DFT results

Formula; Case; Functional; Remark; Result
isolated slab with 6 metal-atom layers built from bulk antipolar Pbca ZrO2 in the (100) orientation; reference cell for hkl: 10.1 × 5.3 × 5.1 Å, adsorbate loading per face: 2 HF per 27 Å²; HSE06 on r2SCAN+rVV10 geometries; "this method missed its lab check; sensitive to the arrangement of H; the k-mesh can miss a band edge"; ionisation energy I from bulk E_v (mean of top and bottom faces) 8.89 eV
Ti(CH3CH(CH3)OH)(CH3CH(CH3)O)3(NH) adsorbed on N/Ti-terminated TiN(100); -; rev-vdW-DF2; -; "d_max(C-O) within the adsorbate 1.46 angstrom; internal Ti-N bond length of the adsorbate 1.82 angstrom"
amorphous SiO2 with 4.1 OH per nm²; reaction O-H* + SiH3(NSi2H6) → O-SiH2(NSi2H6)* + H2, 1.45 nm² cell; r2SCAN+rVV10; "one patch of a glass that a learned potential made; the slab has a lower form"; lower bound on the imaginary frequency along the reaction coordinate at the transition state 815 cm-1
solid Zn(C8H11N2)(tBu) (C8H11N2 has SMILES CC(C)N=Cc1ccc[n-]1); molecular crystal in the P21/c structure, primitive cell of 4 formula units; PBE0-D4//rev-vdW-DF2; the same calculation in rev-vdW-DF2 missed its lab check on differences between like compounds; "E_sub (no ZPE or thermal corrections) 105.8 kJ mol⁻¹; enthalpy of sublimation at 298 K, estimated as the static sublimation energy minus 2RT 100.8 kJ mol⁻¹; D4 dispersion contribution to the static sublimation energy 108.2 kJ mol⁻¹"